DFT results

Al₈LuMn₄ (I4/mmm); r2SCAN; calculated band gap 0.00 eV
Li7Al12 (F-43m); r2SCAN; magnetic moment 0.04 μB per atom
HfLaO₆Sb (P312); PBE; density 6.68 g/cm³; energy above competing phases 28 meV/atom; cohesive energy 6.25 eV/atom
Cd2As2Te5 (C2); HSE06; calculated least direct gap 1.75 eV